Within hybrid DFT (HSE06), triclinic C9H7BrO2 [P1, #1] is found to have a calculated Eg^dir of 3.70 eV and a calculated band gap including spin-orbit coupling of 3.62 eV. Within hybrid DFT (HSE06), KSrMnBr5 [C2/c] is found to have a calculated Eg^dir of 4.96 eV. Within hybrid DFT (HSE06), monoclinic NdS6Y3 [P21/m, #11] (remark: 4f levels left out) is found to have a calculated Eg^dir of 1.86 eV. Na2AgRuF8 [Cmmm] was studied in hybrid DFT (HSE06), where its calculated Eg^dir equals 1.39 eV. Within hybrid DFT (HSE06), triclinic Br4KTi [P-1, #2] is found to have a calculated Eg^dir of 2.94 eV. Within hybrid DFT (HSE06), 6H-Ba3Cr2O9W [P63/mmc, #194] is found to have a calculated Eg^dir of 3.37 eV and a calculated band gap including spin-orbit coupling of 3.21 eV. triclinic Cr2HgO14P4 [P-1, #2] was studied in r2SCAN+U, where its calculated Eg^dir equals 2.12 eV and its calculated band gap including spin-orbit coupling equals 1.88 eV. cubic At6Cs2GdLi [Fm-3m, #225] was studied in hybrid DFT (HSE06), where its calculated Eg^dir equals 3.33 eV and its calculated band gap including spin-orbit coupling equals 2.71 eV. Within hybrid DFT (HSE06), monoclinic AgFeO8Se2 [C2/m, #12] is found to have a calculated Eg^dir of 2.47 eV. TlCuScBr6 [C2] was studied in hybrid DFT (HSE06), where its calculated Eg^dir equals 1.41 eV and its calculated band gap including spin-orbit coupling equals 1.35 eV. Within hybrid DFT (HSE06), cubic Cs2LiCmAt6 [Fm-3m, #225] is found to have a calculated Eg^dir of 3.50 eV and a calculated band gap including spin-orbit coupling of 2.83 eV. monoclinic Mo2O8RbTm [C2/c, #15] was studied in hybrid DFT (HSE06) (remark: 4f levels left out), where its calculated Eg^dir equals 4.57 eV.